Computed values

- Sr3HfSn2O9 in P4/mmm: mBJ computed minimum direct energy gap 4.102 eV